GGA-PBEsol gives SnSiO4 [P21] (-1.5% biaxial strain in the (010) plane, other dimensions held) a mean NN distance of 1.744 angstrom, a distance from silicon to the closest atom in its first coordination shell of 1.623 angstrom and a d_max from Si to its first coordination shell of 1.643 angstrom.

CHGNet 0.3.0 (machine-learned potential) gives Pb₂FeNbO₆ [#123] (-2.4% isotropic strain within the (001) plane) (remark: not the ground state) a ΔE vs. the undeformed cell of 15.45 meV/atom and an average in-plane stress (σxx + σyy)/2 (tensile > 0) of -8.296 GPa.

MACE-MPA-0 (machine-learned potential) gives CoNiTi₂O₆ [#146] (+0.5% uniaxial deformation along [0001]) a ΔE vs. the undeformed cell of 0.168 meV/atom and a uniaxial stress (+ tensile, − compressive) of 1.041 GPa.

r²SCAN predicts that SiGe₅N₈ [#82] has an electron band mass of 0.24 mₑ.